Calculations on YWN2 (space group P-1) with hybrid DFT (HSE06) yield a theoretical electronic band gap of 0.40 eV.
With DFT (LDA), we obtain for Zr5O2N (space group C2/c) a theoretical electronic band gap of 0.00 eV.